Q: What does a mean-field microkinetic model on RPBE//rev-vdW-DF2 (worse than guessing on published processes) give for thermal ALD of RuAl on Al-terminated RuAl(100) using Ru(acac)3 followed by Al(C2H5)3 (doses: 10 Pa for 2 s then 100 Pa for 10 s, with 5 s purges, acac: acetylacetonate) (remark: this model missed its lab check; the model has no sink for the precursor's carbon, so any that stays limits growth; saturation is unsure, as dense layers rebuild the surface; no growth of RuAl; that may be false, as this functional puts deposition too far uphill)?
A: The net growth per cycle of aluminum at a deposition temperature of 300 °C is 0.00 atoms/nm² and the net growth per cycle of ruthenium at a deposition temperature of 300 °C is 0.00 atoms/nm².

Q: What does a mean-field microkinetic model on r2SCAN+rVV10//rev-vdW-DF2 (worse than guessing on published processes) give for thermal ALD of Al3Ti on Al-terminated Al3Ti(110) from Ti(N(CH3)2)3Cp, then AlH3(N(CH3)3) (doses: 10 Pa for 2 s then 100 Pa for 10 s, with 5 s purges) (remark: this model missed its lab check; the model has no sink for the precursor's carbon, so any that stays limits growth; saturation is unsure, as dense layers rebuild the surface; the cycles deposit an excess of the co-reactant's metal, with solid AlN favoured; the co-reactant alone keeps depositing its own metal)?
A: The net growth per cycle of aluminum at a deposition temperature of 200 °C is 2.4e+06 atoms/nm², the net growth per cycle of titanium at a deposition temperature of 200 °C is 0.00 atoms/nm², the net growth per cycle of aluminum at a deposition temperature of 300 °C is 1.2e+07 atoms/nm², the net growth per cycle of titanium at a deposition temperature of 300 °C is 0.00 atoms/nm², the net growth per cycle of aluminum at a deposition temperature of 400 °C is 1.1e+07 atoms/nm² and the net growth per cycle of titanium at a deposition temperature of 400 °C is 0.041 atoms/nm².